First-principles data

We ran r²SCAN on Nb9Mo7 [Pm-3m] (remark: metallic, and in good metals electrons carry most of the heat) and found that its Pugh's ductility index (B/G) is 3.14, its speed of sound (longitudinal) is 5.79 km s⁻¹, its transverse elastic wave velocity v_t is 2.74 km s⁻¹, its Debye velocity is 3.08 km s⁻¹, its characteristic Debye temperature Θ is 358 K and its minimum lattice thermal conductivity is 0.95 W m-1 K-1.
We ran r2SCAN+U on K3TlCu2F9 [C2] and found that its electron occupation of the 3p subshell per potassium atom is 6.0, its centroid of the occupied K 3p PDOS (E_VBM = 0) is -12.45 eV, its electron occupation of the 6s subshell per thallium atom is 1.2, its centroid of the occupied Tl 6s PDOS (E_VBM = 0) is -4.03 eV, its electron occupation of the 6p subshell per thallium atom is 0.5 and its centroid of the occupied Tl 6p PDOS (E_VBM = 0) is -4.61 eV.
When cubic PbZrO3 [Pm-3m] is calculated with r²SCAN, the computed direct band gap deformation potential ∂E_g,dir/∂ln V is -0.66 eV and the bulk modulus is 171 GPa. Measurements on PbZrO3 (orthorhombic (I), Pbam) find a bulk modulus of 154 GPa (Birch-Murnaghan fit with K' fixed at 4, high-pressure X-ray diffraction).
We ran HSE on RbUTaO6 [Imma] and found that its computed band gap E_g is 3.6 eV.
We ran r²SCAN on Ag2PtIn [P4/mmm] and found that its lightness (L*) is 79, its redness (a*) is 2, its CIE b* is 6 and its metric chroma C*_ab is 6.
We ran r²SCAN on CaLaRh2Ga4 [Amm2] and found that its optical reflectivity R at 450 nm is 47 %, its optical reflectivity R at 550 nm is 49 %, its optical reflectivity R at 633 nm is 53 % and its optical reflectivity R at 650 nm is 55 %.
We ran r2SCAN+rVV10 on Yb3SbBr3 [Pm-3m] and found that its mean Yb Bader volume is 17.7 Å3, its mean Sb Bader volume is 44.2 Å3 and its mean Br Bader volume is 38.4 Å3.
We ran r²SCAN on Cs4Be3O5 [C2/c] and found that its DOS effective mass m_d* of the conduction band is 0.44 m0, its CB effective density of states at room temperature is 7.4e+18 cm^-3, its energy separation to the next conduction band is 0.18 eV, its m_h is 7.6 m0, its hole DOS mass m_dh is 11 m0 and its N_V (300 K) is 9.1e+20 cm^-3.
When Na2SrHgBr6 [R3] is calculated with r2SCAN+rVV10, the minimum Hg–Br interatomic distance is 2.78 Å, the minimum Na–Br interatomic distance is 2.85 Å and the minimum Sr–Br interatomic distance is 2.99 Å.
We ran r²SCAN on La2Rh4PtAs3 [P-4m2] and found that its optical reflectivity R at 450 nm is 44 %, its optical reflectivity R at 550 nm is 50 %, its optical reflectivity R at 633 nm is 53 % and its optical reflectivity R at 650 nm is 52 %.
We ran r²SCAN on CeNiBiH2 [P63/mmc] and found that its mean Ce Bader volume is 21.0 Å3, its mean Ni Bader volume is 13.9 Å3, its mean Bi Bader volume is 27.6 Å3 and its mean H Bader volume is 6.4 Å3.
We ran r²SCAN on ordered YbGe0.75Si0.25 [Pmm2] and found that its mean Yb Bader volume is 17.7 Å3, its mean Ge Bader volume is 27.9 Å3 and its mean Si Bader volume is 27.0 Å3.
We ran r2SCAN+U on Sr2CoInO5 [Cmc21] and found that its elastic stiffness C44 is 58.3 GPa, its elastic stiffness C55 is 47.2 GPa and its elastic stiffness C66 is 70.6 GPa.
When BaEu2Si3O10 [P21/m] is calculated with r²SCAN, the N_V (300 K) is 6.5e+20 cm^-3, the E(VB) − E(VB−1) in the spin channel of the valence-band maximum is 0.00 eV and the separation of the valence-band edges of the two spin channels is 0.47 eV.
When CaMg3Pd [Pnma] is calculated with r²SCAN, the optical reflectivity R at 450 nm is 71 %, the optical reflectivity R at 550 nm is 82 %, the optical reflectivity R at 633 nm is 85 % and the optical reflectivity R at 650 nm is 85 %.
We ran r²SCAN on Rh3PdGa4 [Pmmm] and found that its Pd-site V_zz is 2.68 ×10²¹ V/m², its Pd-site field-gradient asymmetry parameter is 0.02, its absolute value of the nuclear quadrupole coupling constant of palladium is 42.8 MHz and its highest-frequency Pd NQR line is 12.8 MHz.
When MgTaRhIr [I-4m2] is calculated with r²SCAN, the optical reflectivity R at 450 nm is 47 %, the optical reflectivity R at 550 nm is 49 %, the optical reflectivity R at 633 nm is 51 % and the optical reflectivity R at 650 nm is 51 %.
When Rb2K2BeP2 [R-3m] is calculated with r2SCAN+rVV10, the absolute value of the nuclear quadrupole coupling constant of potassium is 4.34 MHz, the highest-frequency K NQR line is 2.17 MHz, the Be-site V_zz is -1.26 ×10²¹ V/m², the Be-site field-gradient asymmetry parameter is 0.00, the absolute value of the nuclear quadrupole coupling constant of beryllium is 1.61 MHz and the highest-frequency Be NQR line is 0.805 MHz.
We ran r²SCAN on BaAuZnGa2 [I-4m2] and found that its absolute value of the nuclear quadrupole coupling constant of zinc is 2.92 MHz, its highest-frequency Zn NQR line is 0.876 MHz, its Ga-site V_zz is 1.94 ×10²¹ V/m², its Ga-site field-gradient asymmetry parameter is 0.97, its absolute value of the nuclear quadrupole coupling constant of gallium is 8.04 MHz and its highest-frequency Ga NQR line is 4.61 MHz.
We ran r²SCAN on SrGa2S4 (strontium gallium sulfide) [I422] and found that its bulk modulus B is 39 GPa.
When Ca4Ag3Ga [Pmm2] is calculated with r²SCAN, the hyperbolic bandwidth is 0.00 eV and the mean ε2 over 800–2500 nm (interband only, no Drude term) is 35.
We ran r²SCAN on Mg2NiGe [P63/mmc] and found that its ⟨q_Bader⟩(Mg) is 1.51 e, its ⟨q_Bader⟩(Ni) is -1.87 e and its ⟨q_Bader⟩(Ge) is -1.15 e.
We ran r2SCAN+rVV10 on SrCuSbSe3 [P21/m] and found that its electron effective mass m_e* along the b direction is 0.14 m0, its electron effective mass along a direction 5° from [100] is 0.37 m0 and its electron m* at 5° relative to the a–b plane normal is 5.2 m0.
We ran r²SCAN on Ni3SnSb5 [P2/m] and found that its electron occupation of the 3d subshell per nickel atom is 8.9, its occupied Ni 3d band centre relative to E_F is -2.44 eV, its electron occupation of the 5s subshell per tin atom is 1.6, its occupied Sn 5s band centre relative to E_F is -7.08 eV, its electron occupation of the 5p subshell per tin atom is 2.6 and its occupied Sn 5p band centre relative to E_F is -3.15 eV.